Calculated properties

Crystal & Space group & Functional & Calculated bandgap [eV] \\
\hline
YAu5 & F-43m & r²SCAN & 0.00 \\